First-principles data

Ba₂Sn₃O₈ in C2/m by SevenNet-l3i5 (machine-learned potential) -> bulk modulus B 95 GPa
NbIrNiZn in I4̄m2 by PBEsol -> bulk modulus B 232 GPa
ZrVAg in P4/nmm by PBEsol -> bulk modulus B 127 GPa
TiMoCAs in P63mc by PET-MAD-S 1.6 (machine-learned potential) -> bulk modulus B 181 GPa